Calculated properties

Crystal	System	Method	Remark	Result
Cl-terminated Si(111) with one Cl per top-layer Si atom	etch step H(g) → H (on the site's own Si), with the surface's Si-Si (the named bond) parted (the first reaction of H• near the Si-Si back bond of (*Si)2SiCl2; once the site has reacted with 1 Cl2), lateral cell area of 1.15 nm²	HSE06-D3(BJ)//r²SCAN+rVV10 with a ωB97M-V cluster correction	r2SCAN+rVV10 missed its lab check on barriers; an adsorbed atom starts beneath the surface; another bond may react more easily; includes the strain of a crowded layer; semilocal DFT tends to lower or remove radicals' barriers; the path was followed in a higher electronic state	intrinsic barrier from the adsorbed state 0.23 eV; transition-state energy vs. reactants at infinite separation 0.25 eV; largest cumulative energy rise between any state and a later one on the reaction pathway 0.25 eV
amorphous SiO2 with 4.1 OH per nm²	reaction CoCp(CO)2 → Co(C5H5)(CO)* + CO (CoCp(CO)2 = dicarbonyl(cyclopentadienyl)cobalt), 1.45 nm² cell	optB88-vdW//r²SCAN+rVV10	r2SCAN+rVV10 missed its lab check on barriers; one patch of a glass that a learned potential made; the slab has a lower form	transition-state energy relative to the adsorbed state 2.30 eV; E$_{TS}$ − E(separated reactants) 1.17 eV